When MgAu4In in Cmmm, #65 is calculated with r²SCAN, the permittivity at 633 nm (ε1) is -17 and the permittivity at 633 nm (ε2) is 9.7.